Calculated properties

HfVF6 [Fm-3m]
functional: the RPA on formation and cohesion (on r2SCAN's orbitals)
formation energy by the RPA: -3.51 eV per atom

Cs2Ag4CdFe6F26 [Cm]
functional: r²SCAN
net magnetic moment: 0.00 μB per atom

Ag2CrCO2F6 [P-1]
functional: r²SCAN
volume: 15.1 Å³ per atom

Ni3BiN [P63/mmc]
functional: r2SCAN+rVV10
volume: 12.9 Å³ per atom

AlGe [P2/c]
functional: r²SCAN
net magnetic moment: 0.00 μB per atom

Ba2Cu2Se3 [Pbam]
functional: HSE06
net magnetic moment: 0.00 μB per atom

AlIrO3 [P21/c]
functional: r²SCAN
remark: the magnetic order is undecided
net magnetic moment: 0.01 μB per atom

SrMn(CO3)2 [P-1]
functional: r2SCAN+U
largest atomic moment: 4.24 μB
magnetisation: 0.00 T
lead of parallel spins over the best other order: -3 meV per magnetic atom

RbKMnV2O7 [P42/mnm]
functional: r2SCAN+U
formation energy: -2.39 eV per atom

NdRuSi2 [P21/m]
functional: r2SCAN+DMFT at 600 K with a fixed double counting
remark: 4f levels left out
magnetic ions' share of the states at the poorer edge of the gap by DMFT, taken as 0 if there is no gap or a wide band sets it: 0.00 %

Cs3CoFe3O8 [P1], transition: Curie
functional: HSE06 fit to orders
remark: from a doubtful fit
mean-field Curie temperature by the fit to orders in HSE06: 1953 K
Curie-Weiss temperature by the fit to orders in HSE06: -2576 K
magnon bandwidth by the fit to orders in HSE06: 302 meV

AlMoPO7 [P21/c]
functional: r2SCAN+rVV10
formation energy: -2.44 eV per atom

hcp Ba
functional: r²SCAN
formation energy: 0.03 eV per atom

Ba3Fe4Zn2As4P2 [I4/mmm]
functional: r²SCAN
density: 5.87 g/cm³
energy above competing phases: 17 meV/atom
cohesive energy: 3.83 eV/atom
states at Fermi level: 0.04 per eV per atom

YNbPd2Se5 [C2]
functional: r2SCAN+rVV10
formation energy: -1.01 eV per atom

ZrCrFe [Cmcm]
functional: r²SCAN
formation energy: 0.01 eV per atom